Simulation summary

MoCl adsorbed on Mo(110) precovered with 23.2 B per nm², 1.12 nm² cell; r2SCAN+rVV10//rev-vdW-DF2 (remark: the same calculation in rev-vdW-DF2 missed its lab check on clean surfaces); formation energy, ΔE_form, using solid Mo, HCl gas and H₂ gas as references: -3.23 eV; ΔΔE_ads vs. clean surface (positive = weaker binding): -2.42 eV
MoH2Cp adsorbed on Mo/Si-terminated tetragonal MoSi2(110); optB88-vdW//rev-vdW-DF2 (remark: the same calculation in rev-vdW-DF2 missed its lab check); formation energy, ΔE_form, using solid Mo, CH₄ gas and H₂ gas as references: 3.91 eV
AlHBr adsorbate on W(110); RPBE//rev-vdW-DF2 (remark: the same calculation in rev-vdW-DF2 missed its lab check; some starts fell apart, so it may be short-lived); E_f relative to Al(s) and HBr(g): -2.68 eV
Mo(HF)(NH)F adsorbate on the mixed molybdenum/nitrogen termination of beta-Mo₂N(001); RPBE//rev-vdW-DF2 (remark: the same calculation in rev-vdW-DF2 missed its lab check; some starts fell apart, so it may be short-lived); formation energy referenced to solid Mo and gas-phase HF, NH₃ and H₂: -0.84 eV
an O vacancy near the interface of amorphous HfO2 on monolayer WSe2, 6.3 Å into the amorphous HfO2 from interface 2, at a site bonded to 3 Hf, Fermi level at the VBM of monolayer WSe2, against O2 molecules; r2SCAN+rVV10 (remark: one site in one model; not checked against measurements); E_f (q = +1): 5.86 eV; E_f (q = 0): 6.99 eV
AlI4 adsorbed on Al/Sc-terminated Al3Sc(111); optB88-vdW//rev-vdW-DF2 (remark: the same calculation in rev-vdW-DF2 missed its lab check; some starts fell apart, so it may be short-lived); formation energy, ΔE_form, using solid Al, HI gas and H₂ gas as references: -6.52 eV
interstitial O in amorphous InGaZnO₄ (cooling rate of 270 × 10¹² K/s), at a site where it rests at charge 0 as a peroxide ion, with O bonded to In at 2.17 Å, In at 2.23 Å, In at 2.24 Å, and O bonded to Ga at 1.90 Å, In at 2.25 Å, Fermi level at the conduction band minimum, against ½O2; HISS (remark: a learned potential made the glass; not checked against measurements, and a related check on crystals missed; one site in one model); E_f (q = 0): 0.77 eV; E_f (q = -2): -2.14 eV
interstitial O near the interface of amorphous Al2O3 on amorphous InGaZnO4, 5.0 Å into the amorphous Al2O3 from interface 2, bonded to 2 Al + 1 O at charge 0, bonded to 3 Al at charge -2, Fermi level at the VBM of amorphous InGaZnO4, against O2 molecules; HSE06 (remark: one site in one model; not converged with the cell's size; not checked against measurements); E_f (q = -1): 3.18 eV